DFT results

Task: estimate the DFT-r2SCAN result for a Zn atom (neighbours O at 1.89 and 1.97 Å; H at 1.59 Å; nearest metal Ga at 3.01 Å; 1.59 Å from the defect) at interstitial H (charge -1; as H on metal; nearest metals Zn at 1.6 Å, In at 2.3 Å, In at 2.6 Å, Ga at 3.4 Å and In at 3.6 Å) in a-InGaZnO (In:Ga:Zn = 2:2:1) (remark: such values missed their lab check; a learned potential made the glass; usually not the lowest form at this charge).
Answer: ⁶⁷Zn NMR quadrupolar coupling parameter C_Q 53.8 MHz and asymmetry parameter of the nuclear quadrupole interaction 0.25

Q: What does rev-vdW-DF2//r²SCAN+rVV10 give for the reaction Ga* + 3 F* + 2 NMe3(g) → Ga vacancy + GaF3(NMe3)2(g) at a top Ga atom (originally bonded to 3 F and 2 O) on fluorine-passivated β-Ga2O3(010) with 11.6 fluorine atoms per nm² (surface unit cell of 1.37 nm²) (remark: not checked against measurements; the surface is metastable, as it has a lower form)?
A: The ΔE_rxn per atom removed (overall reaction) is 1.22 eV.

Task: estimate the HSE06-D3(BJ)//r²SCAN+rVV10 result for dicarbonyl(methylcyclopentadienyl)(nitrosyl)molybdenum adsorbed on a full inhibitor layer of bis(dimethylamino)dimethylsilane (bound by SiMe2(NMe2)2 + H* → SiC4H12N* + C2H7N; 1.8 per nm²) on a-Al2O3 (7.2 OH/nm²) (1.11 nm² surface unit cell) (remark: not checked against measurements; one patch of a glass that a learned potential made; the slab has a lower form).
Answer: molecular adsorption energy, E(surface + molecule) − E(surface) − E(molecule) -0.67 eV

Q: What does r²SCAN+rVV10 give for the reaction Ti-O + HF → Ti-F + H-O of one molecule with one Ti-O bond in a-TiO2 (at the saddle point, for one site chosen for a low-lying TS (bond length 1.78 Å, attacked Ti neighbors: 5 O, leaving O neighbors: 2 Ti, Ti–O–Ti angle: 131°)) (remark: a learned potential made the glass; other bonds change too; the attacked bond doesn't fully break)?
A: The imaginary-mode wavenumber with the rest of the host held rigid is 344 cm-1, the interatomic distance from the attacked Ti center to the leaving-group O is 1.87 Å, the Ti–F distance (attacked atom to the molecule's F) is 2.46 Å, the internuclear distance r from the transferred H to the F of the attacking molecule is 1.16 Å and the r(leaving O···transferred H) is 1.21 Å.